First-principles data

formula; system; functional; remark; result
bare NiSi (010) substrate (Pnma axes, b < a, c); "Cl atom (bonded to Ta; Cl-Ta 2.27 Å) of intact adsorbed TaCl5, surface concentration Γ = 0.89 nm⁻²"; PBEsol ΔSCF on r²SCAN+rVV10 geometries; "not checked against measurements; the thin slab distorts; the surface is metastable, as it has a lower form; at best metastable, as a reacted form is lower"; core-level Cl 2p3/2 binding-energy shift (relative to Cl bonded to Ta in gaseous TaCl5, a mean over 5 such atoms, after adding the adsorbate-free surface's work function) -2.28 eV
amorphous SiO2 with a surface OH density of 4.1 nm⁻²; "Cl atom (in Cl3Nb; bonded to Nb; accepting an H bond from O; Cl-Nb 2.37 Å) of the adsorbed product of the step O-H* + O-NbCl4* → (O)2NbCl3* + HCl (earlier: NbCl5 binds at O-H and loses Cl as HCl), surface concentration Γ = 0.69 nm⁻²"; r²SCAN ΔSCF on r²SCAN+rVV10 geometries; "not checked against measurements; one small patch, and a learned potential made the glass; the surface is metastable, as it has a lower form; the product may have lower forms"; "core-level Cl 2p3/2 binding-energy shift (relative to Cl bonded to Nb in gaseous NbCl5, a mean over 5 such atoms) -1.12 eV; initial-state part of the Cl 2p3/2 shift (relative to Cl bonded to Nb in gaseous NbCl5, a mean over 5 such atoms) -0.66 eV; final-state (screening) part of the Cl 2p3/2 shift (relative to Cl bonded to Nb in gaseous NbCl5, a mean over 5 such atoms) -0.46 eV"